Q: What does r2SCAN+rVV10 give for a surface Hf atom (bonded to 6 O, and to Br of the adsorbate; 1.3 Å below the adsorbate-free surface's top heavy atom; one of 2 alike) beside reacted Br2 (split into Br (on Hf) and Br (on O)) on clean (-111) face of HfO2 in the monoclinic phase (adsorbate coverage of 0.76 per nm²) (remark: other products may be lower)?
A: The min. Hf-O bond distance is 2.04 Å, the longest Hf–O bond is 2.20 Å and the hafnium–bromine bond distance to the adsorbate is 2.72 Å.